Computed values

crystal	space group	system	functional	remark	formation enthalpy [eV per atom]	measured
Li4MoFe3P4	Amm2	-	GGA-PBEsol	doubtful: it includes the strain energy of another functional's geometry	-0.61	-
InB₅N₄P₂	#38	-	MACE-MPA-0 (machine-learned potential)	doubtful: it includes the strain energy of another functional's geometry	-0.04	-
BaPbTi₂O₆	#8	-	SevenNet-l3i5 (machine-learned potential)	-	-2.70	-
In5Sb3Bi2	R3m	-	PET-OMat-S (machine-learned potential)	-	-0.05	-
Ga₂B₄N₃P₃	#156	-	rev-vdW-DF2	-	0.18	-
Ag₂InGe	#225	-	GGA-PBE	-	0.15	-
InGaAlP₃	#44	-	PBE+D3(BJ)	-	-0.39	-
YbPbTe₂	#166	-	TPSS	doubtful: it includes the strain energy of another functional's geometry	-1.06	-
TiPd₃Si₃Ge	#6	-	GGA-PBE	-	-0.45	-
MnFeCoNi	#25	-	MACE-MPA-0 (machine-learned potential)	not the ground state	0.01	-
EuPt₂Ge₂	#14	-	PBE+U	-	-0.81	-
Na2TaNbO6	R-3	-	GGA-PBEsol	-	-2.66	-
MoSiC₂	#115	-	AM05	-	0.44	-
AgGaSSe	#187	-	r2SCAN+D3(BJ)	-	-0.17	-
WO3	Pm-3m	-	GGA-PBEsol	-	-2.24	formation enthalpy -843 kJ/mol, or -2.18 eV/atom (ReO3 type)
ordered PbSe₀.₁₂₅Te₀.₈₇₅	#12	-	r²SCAN	doubtful: it includes the strain energy of another functional's geometry	-0.54	-
Rb₂TlSbCl₆	#225	-	GGA-PBEsol	-	-1.37	-
Co₂Ni	#8	-	GGA-PBEsol	-	0.00	-
HfNb2N3	I4/mmm	-	SevenNet-0 (machine-learned potential)	-	-1.30	-
Ga₂SeTe₂	#160	-	rev-vdW-DF2	-	-0.24	-
Zr₂P₃I₃	#6	-	RPBE	doubtful: it includes the strain energy of another functional's geometry	-0.44	-
ordered PbS₀.₂₅Se₀.₇₅	#25	starting from the Pm structure	rev-vdW-DF2	-	-0.59	-
Nb₂Si₂CGe₃	#35	-	r2SCAN+rVV10	doubtful: it includes the strain energy of another functional's geometry	0.29	-
hafnium mononitride	#187	-	PET-MAD-S 1.6 (machine-learned potential)	-	-1.55	HfN (NaCl type, Fm-3m): formation enthalpy -369.4 kJ/mol